Calculated properties

Crystal & Symmetry & Case & Functional & Remark & Net magnetic moment [μB/atom] \\
\hline
CrAl4 & I4/m & - & PBEsol & - & 0.1 \\
trigonal V$_{2}$Sn$_{3}$S$_{3}$Se$_{7}$ & P3m1, trigonal & - & v2-sregTM & - & 0.1 \\
cubic WRu & Pm-3m, cubic & - & SCAN & - & 0.4 \\
tetragonal FeCuGa$_{2}$ & P4/mmm, tetragonal & +2.4% uniaxial strain along [001] & LDA & doubtful: it relaxed to a cell whose proportions differ from the given one's by over 8% & 0.2 \\
tetragonal Mn$_{2}$GeSe$_{4}$ & I-42m, tetragonal & -1.6% uniaxial strain along [001] & HSE12s & - & 0.0 \\
orthorhombic CuCo$_{2}$Sn$_{2}$ & Pmma, orthorhombic & +1.6% biaxial strain in the (100) plane & WC & - & 0.1 \\
La4Ni3PtO10 & P-1 & -3% biaxial strain in the (001) plane & PBEsol & - & 0.2 \\
tetragonal Fe$_{5}$Ga$_{2}$Si & I4/mmm, tetragonal & - & r2SCAN & - & 1.2 \\
IrNi5CuAu & Immm & - & SOGGA & doubtful & 0.2 \\
cubic YVNi$_{4}$ & F-43m, cubic & - & rMS-RPBEl & not the ground state & 0.4 \\
VMoS2Te2 & R3m & - & HSE06+D3(BJ) & - & 0.2 \\
monoclinic C$_{16}$H$_{24}$Cl$_{4}$CuN$_{2}$ & C2, monoclinic & - & PBEsol+SOC & - & 0.0 \\
Gd3Fe3AlGa2 & Amm2 & - & PBEsol & doubtful & 2.4 \\
tetragonal TaW$_{4}$Co$_{4}$ & I4/mmm, tetragonal & on the lattice of TaW4Mo4 & PBEsol & - & 0.6 \\
EuZnSbF & P4/nmm & +1.5% shear strain between [001] and [100] & v2-sregTM & - & 1.7 \\
orthorhombic Co$_{2}$Ni$_{2}$Cu$_{3}$ & Imm2, orthorhombic & - & HSE06 & - & 0.8 \\